lead ruthenium oxide Pb3RuO7 (Cmmm) / HSE06 / computed band gap: 0.00 eV
RbBaPaO4 (I4mm) / r2SCAN shifted to the HSE06 gap + SOC / onset of direct absorption at 1 per μm: 5.19 eV / computed onset above band gap: 0.44 eV / onset of direct absorption at 10 per μm: 6.07 eV / direct absorption at 589 nm: 0.00 per μm / efficiency of an ideal solar cell 0.5 μm thick by direct absorption: 0.0 %
Sr5YZn6 intermetallic (Cmmm) / r²SCAN / electrons per atom (filled shells, Y 4d): 2.8 / band centre from the Fermi level (filled shells, Y 4d): -1.45 eV / electrons per atom (filled shells, Zn 3d): 10 / band centre from the Fermi level (filled shells, Zn 3d): -7.19 eV
Zr2NiPdSn2 (Pm), 119Sn Mössbauer spectrum / r²SCAN / mean isomer shift against CaSnO3 or SnO2: 1.53 mm/s
nickel niobium sulfide NiNb3S6 (P6322) / r²SCAN / log moment slope with log volume: 0.59 / hydrostatic bulk modulus: 84.7 GPa
iron chromium selenide Fe2CrSe4 (P-1) / r²SCAN / bulk modulus: 56 GPa
KGdSiTe4 (P21) / r2SCAN+rVV10 / formation energy: -0.96 eV/atom
cesium cobalt sulfide Cs2Co3S4 (Ibam) / r²SCAN / mean electron effective mass: 2.50 m_e
Fr2LiAmBr6 (Fm-3m) / r2SCAN+rVV10 / highest NQR line (Br): 35.7 MHz
TmNiBi (F-43m) / r²SCAN / distance to the next valence band: 0.00 eV
thallium gadolinium manganese sulfide TlGdMnS3 (Cmcm), 155Gd Mössbauer spectrum / r2SCAN+rVV10 / isomer shift against a source in SmPd3 (Gd): 0.51 mm/s / quadrupole coupling (Gd): 3.95 mm/s / field gradient Vzz (Gd): 8.97 ×10²¹ V/m² / field gradient's asymmetry (Gd): 0.44
spinel MnSc2Se4 / r²SCAN / field gradient Vzz (Mn): 0.009 ×10²¹ V/m² / field gradient's asymmetry (Mn): 0.08 / quadrupole coupling size (Mn): 0.072 MHz / highest NQR line (Mn): 0.021 MHz / field gradient Vzz (Sc): 0.33 ×10²¹ V/m² / field gradient's asymmetry (Sc): 0.01